Relaxed structures from a DFT study of P on Si's site at the Si core of the Lomer edge dislocation in SiC (F-43m)

They can include metastable forms and reference structures, such as a clean host or a free molecule. Learned potentials proposed many of the starting structures, and made any amorphous part.

The defect in the dipole's cell (C280PSi279, charge +1), relaxed in r2SCAN:
560
Lattice="15.3561 -15.482 -1.5404 15.3562 15.482 1.5401 0 0 12.3218" pbc="T T T"
Si 15.309 -13.821 0.001
C 13.915 -12.652 0
C 16.969 -12.725 0
Si 15.746 -9.398 0
Si 18.83 -9.443 0
Si 12.736 -9.319 0
Si 9.728 -9.207 0
C 20.431 -8.353 0
C 14.277 -8.266 0
C 17.316 -8.309 -0.002
C 8.187 -8.194 0
C 11.269 -8.206 0
Si 6.649 -5.163 0.001
Si 9.725 -5.161 0.001
Si 12.736 -5.074 0
Si 15.734 -4.991 0
Si 18.821 -4.948 0
Si 21.965 -4.878 0
Si 25.119 -4.88 0
C 8.185 -4.172 0
C 5.178 -4.056 0.001
C 11.197 -4.059 0
C 14.166 -3.909 0
C 17.216 -3.862 0
C 20.34 -3.792 0
C 26.745 -3.793 0
C 23.543 -3.694 0
Si 7.053 -1.035 -0.012
Si 9.35 -1.043 0
Si 4.149 -0.695 -0.007
Si 12.212 -0.685 0.002
Si 1.11 -0.592 0.002
Si 15.257 -0.586 0
Si 18.358 -0.517 0
Si 28.725 -0.519 0
Si 21.551 -0.365 0
Si 25.534 -0.366 0
C 15.066 -14.906 1.54
Si 14.071 -11.564 1.541
Si 17.121 -11.631 1.541
C 18.76 -10.562 1.54
C 15.664 -10.49 1.54
C 12.676 -10.374 1.54
Si 8.187 -7.183 1.541
Si 11.271 -7.186 1.541
Si 14.287 -7.197 1.54
Si 17.326 -7.194 1.54
Si 20.434 -7.201 1.541
Si 23.543 -7.205 1.541
C 6.64 -6.174 1.541
C 9.732 -6.174 1.541
C 12.778 -6.119 1.54
C 15.789 -6.085 1.54
C 18.867 -6.076 1.54
C 21.988 -6.036 1.54
Si 8.185 -3.167 1.537
Si 5.252 -3.014 1.538
Si 11.127 -3.019 1.541
Si 14.045 -2.825 1.541
Si 17.099 -2.76 1.54
Si 20.257 -2.667 1.54
Si 26.827 -2.668 1.54
Si 23.542 -2.537 1.54
C 6.767 -2.028 1.532
C 9.605 -2.047 1.54
C 3.931 -1.754 1.539
C 12.448 -1.761 1.541
C 15.467 -1.672 1.541
C 18.561 -1.613 1.54
C 28.526 -1.613 1.54
C 21.772 -1.481 1.54
C 25.314 -1.481 1.54
Si 10.153 1.431 1.542
Si 6.257 1.465 1.546
Si 3.044 1.598 1.545
Si 13.334 1.595 1.541
Si 16.421 1.661 1.54
Si 19.44 1.757 1.54
Si 27.646 1.758 1.541
Si 22.254 2.086 1.54
Si 24.832 2.085 1.54
C 8.172 2.412 1.541
C 4.784 2.656 1.54
C 11.596 2.655 1.54
C 14.764 2.757 1.54
C 17.816 2.83 1.54
C 20.701 3.048 1.54
C 26.386 3.048 1.54
C 23.543 3.322 1.54
Si 9.75 5.945 1.542
Si 6.62 5.954 1.546
Si 12.903 6.038 1.541
Si 15.984 6.084 1.541
Si 18.994 6.162 1.541
Si 22.002 6.274 1.54
C 8.186 7.111 1.54
C 11.296 7.125 1.539
C 14.416 7.176 1.54
C 17.454 7.218 1.541
C 20.46 7.276 1.541
Si 18.995 10.408 1.541
Si 12.906 10.531 1.54
Si 15.995 10.489 1.541
C 14.513 11.619 1.541
C 17.565 11.573 1.541
Si 15.31 -13.82 3.081
C 13.915 -12.652 3.081
C 16.968 -12.725 3.081
Si 15.746 -9.397 3.081
Si 18.827 -9.44 3.081
Si 12.735 -9.319 3.081
Si 9.728 -9.207 3.081
C 20.431 -8.352 3.081
C 14.276 -8.265 3.081
C 17.313 -8.306 3.081
C 8.186 -8.193 3.081
C 11.268 -8.206 3.081
Si 6.648 -5.16 3.08
Si 9.723 -5.158 3.08
Si 12.735 -5.073 3.081
Si 15.734 -4.991 3.081
Si 18.821 -4.948 3.081
Si 21.965 -4.878 3.081
Si 25.119 -4.88 3.081
C 8.183 -4.168 3.078
C 5.179 -4.052 3.079
C 11.197 -4.058 3.08
C 14.166 -3.909 3.081
C 17.216 -3.862 3.081
C 20.339 -3.792 3.081
C 26.746 -3.792 3.081
C 23.543 -3.694 3.081
Si 7.043 -1.032 3.08
Si 9.342 -1.039 3.081
Si 4.177 -0.673 3.08
Si 12.204 -0.68 3.081
Si 1.121 -0.584 3.082
Si 15.255 -0.585 3.081
Si 18.357 -0.516 3.081
Si 28.728 -0.517 3.081
Si 21.551 -0.365 3.081
Si 25.534 -0.365 3.081
C 5.902 0.384 3.068
C 10.48 0.377 3.081
C 2.799 0.516 3.081
C 13.579 0.514 3.081
C 16.666 0.575 3.081
C 19.762 0.672 3.081
C 27.325 0.672 3.08
C 22.725 1.068 3.08
C 24.361 1.068 3.08
Si 8.185 3.584 3.085
Si 4.907 3.767 3.085
Si 11.469 3.761 3.082
Si 14.61 3.85 3.081
Si 17.659 3.917 3.081
Si 20.609 4.1 3.081
Si 26.477 4.1 3.081
Si 23.543 4.287 3.081
C 6.595 4.786 3.082
C 9.776 4.78 3.08
C 12.97 4.92 3.081
C 16.067 4.993 3.081
C 19.054 5.108 3.081
C 22.013 5.27 3.081
C 25.073 5.27 3.081
Si 11.294 8.277 3.081
Si 14.404 8.287 3.081
Si 17.444 8.285 3.081
Si 20.458 8.295 3.081
C 9.741 9.445 3.081
C 12.862 9.404 3.08
C 15.942 9.399 3.081
C 18.954 9.365 3.081
Si 14.629 12.72 3.081
Si 17.685 12.657 3.08
C 16.264 13.809 3.082
C 15.066 -14.906 4.621
Si 14.071 -11.564 4.62
Si 17.121 -11.631 4.62
C 18.76 -10.562 4.621
C 15.664 -10.49 4.621
C 12.676 -10.374 4.621
Si 8.186 -7.182 4.621
Si 11.27 -7.184 4.621
Si 14.287 -7.197 4.621
Si 17.326 -7.194 4.621
Si 20.434 -7.201 4.62
Si 23.543 -7.205 4.62
C 6.64 -6.172 4.621
C 9.731 -6.171 4.621
C 12.777 -6.118 4.621
C 15.789 -6.085 4.621
C 18.867 -6.076 4.621
C 21.988 -6.036 4.621
Si 8.187 -3.169 4.621
Si 5.252 -3.012 4.621
Si 11.127 -3.017 4.621
Si 14.044 -2.824 4.621
Si 17.099 -2.76 4.621
Si 20.257 -2.666 4.621
Si 26.828 -2.668 4.621
Si 23.542 -2.537 4.621
C 6.771 -2.039 4.621
C 9.605 -2.047 4.621
C 3.932 -1.753 4.621
C 12.447 -1.76 4.621
C 15.466 -1.672 4.621
C 18.56 -1.613 4.621
C 28.527 -1.613 4.621
C 21.772 -1.481 4.621
C 25.315 -1.481 4.621
Si 6.24 1.445 4.621
Si 10.147 1.435 4.621
Si 3.045 1.6 4.621
Si 13.332 1.596 4.621
Si 16.42 1.661 4.621
Si 19.44 1.757 4.621
Si 27.646 1.758 4.621
Si 22.254 2.085 4.621
Si 24.831 2.085 4.621
C 8.181 2.41 4.621
C 4.78 2.656 4.621
C 11.596 2.655 4.621
C 14.764 2.757 4.621
C 17.816 2.829 4.621
C 20.701 3.048 4.621
C 26.386 3.048 4.621
C 23.543 3.322 4.621
Si 9.752 5.946 4.621
Si 6.62 5.952 4.621
Si 12.903 6.039 4.621
Si 15.984 6.085 4.621
Si 18.994 6.162 4.621
Si 22.002 6.274 4.621
C 8.186 7.111 4.621
C 11.297 7.126 4.621
C 14.417 7.176 4.621
C 17.455 7.218 4.621
C 20.461 7.276 4.621
Si 18.997 10.412 4.621
Si 12.907 10.531 4.621
Si 15.998 10.492 4.621
C 14.514 11.62 4.621
C 17.568 11.578 4.621
Si 15.309 -13.821 6.16
C 13.915 -12.652 6.161
C 16.969 -12.726 6.161
Si 15.746 -9.398 6.161
Si 18.83 -9.443 6.161
Si 12.736 -9.319 6.161
Si 9.728 -9.207 6.161
C 20.431 -8.353 6.161
C 14.277 -8.265 6.161
C 17.316 -8.309 6.163
C 8.186 -8.193 6.161
C 11.269 -8.206 6.161
Si 6.648 -5.16 6.162
Si 9.723 -5.158 6.162
Si 12.735 -5.073 6.161
Si 15.733 -4.991 6.161
Si 18.821 -4.948 6.161
Si 21.966 -4.878 6.161
Si 25.119 -4.88 6.161
C 8.183 -4.168 6.164
C 5.179 -4.052 6.163
C 11.197 -4.058 6.161
C 14.165 -3.908 6.161
C 17.216 -3.862 6.161
C 20.34 -3.791 6.161
C 26.746 -3.792 6.161
C 23.543 -3.694 6.161
Si 7.043 -1.032 6.162
Si 9.342 -1.039 6.16
Si 4.177 -0.673 6.162
Si 12.204 -0.68 6.16
Si 1.121 -0.584 6.16
Si 15.255 -0.585 6.161
Si 18.357 -0.516 6.161
Si 28.728 -0.517 6.161
Si 21.551 -0.365 6.161
Si 25.534 -0.365 6.161
C 5.902 0.384 6.173
C 10.48 0.377 6.161
C 2.799 0.516 6.161
C 13.579 0.514 6.161
C 16.666 0.575 6.161
C 19.762 0.672 6.161
C 27.325 0.672 6.161
C 22.725 1.068 6.161
C 24.361 1.068 6.161
Si 8.185 3.584 6.156
Si 4.907 3.767 6.157
Si 11.469 3.761 6.16
Si 14.61 3.85 6.161
Si 17.659 3.917 6.161
Si 20.609 4.099 6.161
Si 26.477 4.1 6.161
Si 23.543 4.287 6.161
C 6.595 4.786 6.16
C 9.776 4.78 6.161
C 12.97 4.92 6.161
C 16.067 4.992 6.161
C 19.054 5.108 6.161
C 22.013 5.27 6.161
C 25.073 5.27 6.161
Si 11.294 8.277 6.161
Si 14.405 8.288 6.161
Si 17.445 8.287 6.161
Si 20.459 8.296 6.161
C 9.742 9.445 6.161
C 12.862 9.405 6.161
C 15.943 9.4 6.161
C 18.955 9.367 6.161
Si 14.631 12.722 6.161
Si 17.689 12.662 6.161
C 16.266 13.812 6.161
C 15.064 -14.907 7.701
Si 14.072 -11.564 7.701
Si 17.122 -11.633 7.699
C 18.766 -10.571 7.708
C 15.666 -10.491 7.702
C 12.677 -10.374 7.701
Si 8.187 -7.183 7.701
Si 11.271 -7.186 7.701
Si 14.287 -7.197 7.701
Si 17.326 -7.193 7.702
Si 20.434 -7.2 7.701
Si 23.542 -7.205 7.701
C 6.64 -6.174 7.701
C 9.732 -6.174 7.701
C 12.778 -6.119 7.701
C 15.789 -6.085 7.701
C 18.867 -6.076 7.701
C 21.988 -6.036 7.701
Si 8.185 -3.167 7.704
Si 5.252 -3.014 7.703
Si 11.127 -3.019 7.701
Si 14.045 -2.825 7.701
Si 17.099 -2.76 7.701
Si 20.257 -2.666 7.701
Si 26.827 -2.668 7.701
Si 23.542 -2.537 7.701
C 6.767 -2.028 7.71
C 9.605 -2.047 7.702
C 3.931 -1.754 7.703
C 12.448 -1.761 7.7
C 15.467 -1.672 7.701
C 18.561 -1.613 7.701
C 28.526 -1.613 7.701
C 21.772 -1.481 7.701
C 25.314 -1.481 7.701
Si 10.153 1.431 7.7
Si 6.257 1.465 7.696
Si 3.044 1.598 7.697
Si 13.334 1.595 7.701
Si 16.421 1.661 7.701
Si 19.44 1.757 7.701
Si 27.646 1.758 7.701
Si 22.255 2.085 7.701
Si 24.832 2.085 7.701
C 8.172 2.412 7.7
C 4.784 2.656 7.701
C 11.596 2.655 7.701
C 14.764 2.757 7.701
C 17.816 2.83 7.701
C 20.701 3.048 7.701
C 26.386 3.048 7.701
C 23.543 3.322 7.701
Si 9.75 5.945 7.7
Si 6.62 5.954 7.696
Si 12.903 6.038 7.701
Si 15.984 6.085 7.701
Si 18.994 6.162 7.701
Si 22.002 6.274 7.701
C 8.186 7.111 7.701
C 11.296 7.125 7.702
C 14.416 7.176 7.701
C 17.455 7.218 7.701
C 20.46 7.276 7.701
Si 18.997 10.412 7.702
Si 12.907 10.531 7.701
Si 15.998 10.492 7.701
C 14.514 11.62 7.701
C 17.568 11.578 7.701
Si 15.305 -13.825 9.241
C 13.916 -12.652 9.241
C 16.972 -12.724 9.241
Si 15.747 -9.397 9.241
Si 18.83 -9.441 9.241
Si 12.736 -9.319 9.241
Si 9.728 -9.207 9.241
C 20.431 -8.353 9.241
C 14.277 -8.266 9.241
C 17.316 -8.308 9.241
C 8.187 -8.194 9.241
C 11.269 -8.206 9.241
Si 6.649 -5.163 9.241
Si 9.725 -5.161 9.241
Si 12.736 -5.074 9.241
Si 15.734 -4.991 9.241
Si 18.822 -4.948 9.241
Si 21.966 -4.878 9.241
Si 25.119 -4.88 9.241
C 8.185 -4.172 9.241
C 5.178 -4.056 9.241
C 11.197 -4.059 9.241
C 14.166 -3.909 9.241
C 17.216 -3.862 9.241
C 20.34 -3.792 9.241
C 26.745 -3.793 9.241
C 23.543 -3.694 9.241
Si 9.35 -1.043 9.242
Si 4.149 -0.695 9.249
Si 12.212 -0.685 9.24
Si 1.11 -0.592 9.24
Si 15.257 -0.586 9.241
Si 18.358 -0.517 9.241
Si 28.725 -0.519 9.241
Si 21.551 -0.365 9.241
Si 25.534 -0.366 9.241
C 10.486 0.372 9.239
C 2.795 0.512 9.239
C 13.581 0.513 9.241
C 16.667 0.575 9.241
C 19.763 0.672 9.241
C 27.324 0.672 9.241
C 22.725 1.069 9.241
C 24.361 1.068 9.241
Si 8.174 3.591 9.226
Si 4.919 3.77 9.224
Si 11.468 3.76 9.24
Si 14.609 3.849 9.241
Si 17.658 3.917 9.241
Si 20.609 4.1 9.241
Si 26.477 4.1 9.241
Si 23.543 4.287 9.241
C 6.594 4.789 9.239
C 9.771 4.775 9.244
C 12.968 4.919 9.242
C 16.066 4.992 9.241
C 19.054 5.108 9.241
C 22.013 5.27 9.241
C 25.074 5.27 9.241
Si 11.293 8.277 9.241
Si 14.404 8.287 9.241
Si 17.444 8.285 9.241
Si 20.458 8.295 9.241
C 9.741 9.445 9.241
C 12.861 9.404 9.241
C 15.942 9.399 9.241
C 18.953 9.365 9.241
Si 14.629 12.72 9.241
Si 17.685 12.657 9.242
C 16.264 13.809 9.24
Si 7.053 -1.035 9.254
C 5.917 0.412 9.287
C 15.064 -14.907 10.782
Si 14.072 -11.564 10.782
Si 17.122 -11.633 10.784
C 18.766 -10.571 10.774
C 15.666 -10.491 10.781
C 12.677 -10.374 10.782
Si 8.187 -7.184 10.782
Si 11.272 -7.186 10.782
Si 14.287 -7.197 10.782
Si 17.326 -7.194 10.781
Si 20.434 -7.2 10.782
Si 23.542 -7.205 10.782
C 6.64 -6.175 10.782
C 9.733 -6.174 10.782
C 12.778 -6.119 10.782
C 15.789 -6.085 10.781
C 18.867 -6.076 10.781
C 21.988 -6.036 10.782
Si 8.189 -3.176 10.782
Si 5.251 -3.023 10.782
Si 11.129 -3.021 10.782
Si 14.046 -2.826 10.782
Si 17.1 -2.76 10.782
Si 20.257 -2.667 10.782
Si 26.826 -2.669 10.782
Si 23.542 -2.537 10.782
C 6.769 -2.044 10.782
C 9.606 -2.05 10.782
C 3.924 -1.767 10.782
C 12.449 -1.762 10.782
C 15.467 -1.673 10.782
C 18.561 -1.613 10.782
C 28.525 -1.614 10.782
C 21.772 -1.481 10.782
C 25.314 -1.481 10.782
P 6.182 1.425 10.782
Si 10.177 1.412 10.782
Si 3.018 1.574 10.782
Si 13.338 1.592 10.782
Si 16.422 1.66 10.782
Si 19.44 1.757 10.782
Si 27.646 1.757 10.782
Si 22.255 2.086 10.782
Si 24.832 2.085 10.782
C 8.163 2.423 10.782
C 4.813 2.626 10.782
C 11.596 2.656 10.782
C 14.764 2.757 10.782
C 17.816 2.83 10.782
C 20.701 3.048 10.782
C 26.386 3.048 10.782
C 23.544 3.323 10.782
Si 9.749 5.945 10.782
Si 6.62 5.955 10.782
Si 12.902 6.038 10.782
Si 15.983 6.084 10.782
Si 18.993 6.162 10.782
Si 22.002 6.274 10.782
C 8.185 7.11 10.782
C 11.295 7.125 10.782
C 14.415 7.176 10.782
C 17.454 7.218 10.781
C 20.46 7.276 10.782
Si 18.995 10.408 10.781
Si 12.906 10.531 10.782
Si 15.995 10.489 10.781
C 14.513 11.619 10.781
C 17.565 11.573 10.781
C 5.917 0.412 12.276
C 10.486 0.373 12.324
C 2.795 0.512 12.324
C 13.581 0.513 12.322
C 16.667 0.575 12.322
C 19.763 0.672 12.322
C 27.324 0.672 12.322
C 22.725 1.069 12.322
C 24.361 1.068 12.322
Si 8.174 3.591 12.338
Si 4.919 3.77 12.339
Si 11.468 3.76 12.324
Si 14.609 3.849 12.322
Si 17.658 3.917 12.322
Si 20.609 4.1 12.322
Si 26.477 4.1 12.322
Si 23.543 4.287 12.322
C 6.594 4.789 12.324
C 9.771 4.775 12.319
C 12.968 4.919 12.322
C 16.066 4.992 12.322
C 19.053 5.108 12.322
C 22.013 5.27 12.322
C 25.074 5.27 12.322
Si 11.293 8.276 12.322
Si 14.404 8.287 12.322
Si 17.443 8.285 12.322
Si 20.458 8.294 12.322
C 9.741 9.445 12.322
C 12.861 9.404 12.322
C 15.941 9.398 12.322
C 18.953 9.365 12.322
Si 17.678 12.649 12.322
Si 14.627 12.718 12.322
C 16.262 13.808 12.322
